monoclinic TiWNi2Si2 (P2_1/m), under 10 GPa pressure / DFT (r2SCAN) / cell volume per atom: 12.2 Å3/atom
rhombohedral RbHg4P3 (R-3m) / DFT (PBEsol) / cell volume per atom: 25.4 Å3/atom
tetragonal BaRu2SiP (I4mm), -2% axial strain in the [001] direction / OFR2 / cell volume per atom: 19.4 Å3/atom
cubic Ta6AgAu (Pm-3) / DFT (PBEsol) / cell volume per atom: 17.4 Å3/atom
tetragonal ordered Hf0.5Ti2.5Sn2 (P4/m), (001) biaxial strain, ε = +1.5% / MACE-MPA-0 (machine-learned potential) / cell volume per atom: 19.8 Å3/atom
monoclinic ordered GaP0.6As0.4 (C2), (010) biaxial strain, ε = -1% / DFT (r2SCAN) / cell volume per atom: 20.9 Å3/atom
tetragonal ordered W0.5Mo0.5Pt (P4/mmm) / DFT-LDA / cell volume per atom: 14.7 Å3/atom
Al2PAs (R3m) / GFN1-xTB (tight binding) / cell volume per atom: 21.4 Å3/atom
rhombohedral Hf3SnO8 (R-3m), under 15 GPa pressure / DFT (PBEsol) / cell volume per atom: 10.1 Å3/atom
monoclinic Cd3Zn3SeTe5 (P2/m) / DFT (r2SCAN) / cell volume per atom: 25.4 Å3/atom
tetragonal AuPd4 (I4/mmm) / DFT (r2SCAN) / cell volume per atom: 15.4 Å3/atom
HfZrS2Se2 (Cm) / rVV10 / cell volume per atom: 24.4 Å3/atom
rhombohedral Al6BP7 (R3m) / GFN1-xTB (tight binding) / cell volume per atom: 20.2 Å3/atom
monoclinic Rh7Sn3 (C2/m), +1.5% axial strain in the [010] direction / DFT (PBEsol) / cell volume per atom: 15.4 Å3/atom
trigonal In5AlP5Sb (P3m1), +1% axial strain in the [1-100] direction / DFT (r2SCAN) / cell volume per atom: 26.4 Å3/atom
orthorhombic Fe5CoNi6 (Immm) / DFT (r2SCAN) / cell volume per atom: 11.1 Å3/atom